Calculated properties

compound	space group	method	result
Cs2Mo6Te3S3	P-62m	HSE	calculated least direct gap 0.08 eV
orthorhombic CrMnRbS2	Cccm	r²SCAN	energy of formation -1.10 eV/atom
Cs2PtI6	Fm-3m	GGA-PBE	energy of formation -0.83 eV/atom
orthorhombic antiperovskite Ca3PN	-	diffusion Monte Carlo on cohesion (with LDA's fixed nodes, against r2SCAN)	correction by diffusion Monte Carlo to the cohesive energy -0.20 eV per atom